Computed values

According to r²SCAN ΔSCF on r²SCAN+rVV10 geometries, a Si atom (in Cl4Si2; bonded to 2 Cl and Si, and to O of the surface; one of 2 alike) of reacted Si2Cl6 (split into Cl4Si2 (on O) and 2 × Cl (on Hf)) on bare monoclinic HfO2(001) (coverage 0.95 per nm²) (remark: not checked against measurements; the surface is metastable, as it has a lower form; other products may be lower) has a Si 2p3/2 XPS chemical shift referenced to the Si atom bonded to Si and 3 Cl in the free Si₂Cl₆ molecule of -2.06 eV, an initial-state Si 2p3/2 binding energy shift with respect to Si bound to 3 Cl and another Si in gaseous Si₂Cl₆ of -1.22 eV and a ΔBE_final-state(Si 2p3/2) vs. Si bonded to 3 Cl and Si in Si₂Cl₆(g) of -0.84 eV. According to PBEsol ΔSCF on r²SCAN+rVV10 geometries, a Si atom (in Cl4H3N2Si2; bonded to N, Cl and Si, and to N of the surface) of the adsorbed product of the step N-Si(SiCl3)Cl2* + N2H4 → N-Si(SiCl3)Cl(NHNH2)* + HCl (earlier: Si2Cl6 binds at N-H and loses Cl as HCl; SiCl3 = trichlorosilyl) on β-Si₃N₄(0001) (6.0 NH₂/nm², 6.0 NH/nm²) (adsorbate coverage of 0.67 per nm²) (remark: not checked against measurements; the product may have lower forms) has a Si 2p3/2 XPS chemical shift referenced to the Si atom bonded to Si and 3 Cl in the free Si₂Cl₆ molecule of -3.17 eV.